Computed values

- orthorhombic CoSbSe3 (space group Pnma): r2SCAN+rVV10 average Bader volume per Co atom 10.6 Å3, average Bader volume per Sb atom 22.8 Å3, average Bader volume per Se atom 24.4 Å3
- BaYAuSe3 (space group P21/m): r2SCAN+rVV10 average Bader volume per Ba atom 26.7 Å3, average Bader volume per Y atom 14.9 Å3, average Bader volume per Au atom 22.6 Å3, average Bader volume per Se atom 33.1 Å3
- orthorhombic ErRhGe (space group Pnma): r2SCAN average Bader volume per Er atom 15.3 Å3, average Bader volume per Rh atom 20.8 Å3, average Bader volume per Ge atom 18.5 Å3
- Tl2Sn3Cl8 (space group C2/m): r2SCAN+rVV10 average Bader volume per Tl atom 33.7 Å3, average Bader volume per Sn atom 22.1 Å3, average Bader volume per Cl atom 32.9 Å3
- monoclinic RbTiICl4 (space group C2/m): r2SCAN+rVV10 average Bader volume per Rb atom 29.0 Å3, average Bader volume per Ti atom 9.3 Å3, average Bader volume per I atom 52.4 Å3, average Bader volume per Cl atom 33.3 Å3
- orthorhombic CdInCl3 (space group Pnma): r2SCAN+rVV10 average Bader volume per Cd atom 15.8 Å3, average Bader volume per In atom 28.0 Å3, average Bader volume per Cl atom 28.3 Å3
- orthorhombic MnPdS4 (space group Imma): r2SCAN average Bader volume per Mn atom 9.0 Å3, average Bader volume per Pd atom 13.9 Å3, average Bader volume per S atom 23.4 Å3
- tetragonal BaMgCuGe2 (space group I-4m2): r2SCAN average Bader volume per Ba atom 25.9 Å3, average Bader volume per Mg atom 6.9 Å3, average Bader volume per Cu atom 18.8 Å3, average Bader volume per Ge atom 29.6 Å3
- monoclinic Cs2Cu2USe4 (space group C2/m): r2SCAN+rVV10 average Bader volume per Cs atom 35.7 Å3, average Bader volume per Cu atom 14.4 Å3, average Bader volume per U atom 20.6 Å3, average Bader volume per Se atom 31.6 Å3
- Ca4FeGa3O10 (space group P21/c): r2SCAN+U average Bader volume per Ca atom 11.6 Å3, average Bader volume per Fe atom 7.4 Å3, average Bader volume per Ga atom 8.4 Å3, average Bader volume per O atom 14.1 Å3
- monoclinic Cs2Hg2I4Br2·H2O (space group Pc): r2SCAN+rVV10 average Bader volume per Cs atom 38.5 Å3, average Bader volume per Hg atom 26.0 Å3, average Bader volume per O atom 21.8 Å3, average Bader volume per H atom 2.9 Å3, average Bader volume per I atom 49.2 Å3, average Bader volume per Br atom 36.2 Å3
- monoclinic IrPt5Zn6 (space group P2/m): r2SCAN average Bader volume per Ir atom 18.1 Å3, average Bader volume per Pt atom 18.1 Å3, average Bader volume per Zn atom 10.0 Å3
- orthorhombic Na5PS4F2 (space group Amm2): r2SCAN average Bader volume per Na atom 9.4 Å3, average Bader volume per P atom 10.3 Å3, average Bader volume per S atom 34.7 Å3, average Bader volume per F atom 19.4 Å3
- cubic Zr3Ta3N (space group Fd-3m): r2SCAN average Bader volume per Zr atom 15.8 Å3, average Bader volume per Ta atom 21.7 Å3, average Bader volume per N atom 13.3 Å3
- 6H-Ba3NdRu2O9: r2SCAN average Bader volume per Ba atom 23.5 Å3, average Bader volume per Nd atom 15.7 Å3, average Bader volume per Ru atom 9.9 Å3, average Bader volume per O atom 13.6 Å3
- cubic Y12Ni6Pt (space group Im-3): r2SCAN average Bader volume per Y atom 19.5 Å3, average Bader volume per Ni atom 25.1 Å3, average Bader volume per Pt atom 44.0 Å3
- monoclinic Cs2USb2S6 (space group C2/m): r2SCAN+rVV10 average Bader volume per Cs atom 39.0 Å3, average Bader volume per U atom 17.9 Å3, average Bader volume per Sb atom 32.5 Å3, average Bader volume per S atom 34.3 Å3
- orthorhombic PtO2 (space group Cmce): r2SCAN+rVV10 average Bader volume per Pt atom 13.3 Å3, average Bader volume per O atom 11.1 Å3
- Li2TlGaO4 (space group I-42m): r2SCAN average Bader volume per Li atom 3.0 Å3, average Bader volume per Tl atom 18.8 Å3, average Bader volume per Ga atom 8.9 Å3, average Bader volume per O atom 15.4 Å3
- rhombohedral CaMnIn4S8 (space group R3m): r2SCAN average Bader volume per Ca atom 14.9 Å3, average Bader volume per Mn atom 11.8 Å3, average Bader volume per In atom 16.8 Å3, average Bader volume per S atom 29.6 Å3
- trigonal La9Mg3Co2 (space group P-3m1): r2SCAN average Bader volume per La atom 32.6 Å3, average Bader volume per Mg atom 39.8 Å3, average Bader volume per Co atom 22.2 Å3
- monoclinic CuCrTiS4 (space group P2): r2SCAN average Bader volume per Cu atom 11.8 Å3, average Bader volume per Cr atom 9.5 Å3, average Bader volume per Ti atom 8.8 Å3, average Bader volume per S atom 22.8 Å3
- monoclinic C26H32N2O13 (space group C2): r2SCAN+rVV10 average Bader volume per C atom 8.5 Å3, average Bader volume per H atom 5.6 Å3, average Bader volume per O atom 16.7 Å3, average Bader volume per N atom 13.5 Å3
- tetragonal Sc2AgAu (space group P4/mmm): r2SCAN average Bader volume per Sc atom 11.5 Å3, average Bader volume per Ag atom 25.9 Å3, average Bader volume per Au atom 29.4 Å3